crystal	case	theory	average Bader charge on the bonded O neighbours prior to recoil [e]
fluorinated (-111) surface of monoclinic ZrO2 with 18.0 fluorine atoms per square nanometer	recoil ejection of ZrF from the surface, outward normal recoil direction for the entire ZrF unit, held by 3 Zr-O and 4 Zr-F bonds to the surface, Zr 1.80 Å below the uppermost atom, 1.33 nm² slab at 0 K	r2SCAN	-1.29
rearranged form of bare monoclinic HfO2(001), then modified (O replaced by 2 F: 0.9 per nm²)	recoil ejection of HfF from the surface, kick along the outward normal to the group HfF as a whole with ligands that it shared with its neighbours, which has 5 Hf-O and 1 F-Hf bonds to the surface and whose Hf lies 1.20 Å below the highest atom, 1.06 nm² cell at 0 K	r2SCAN	-1.28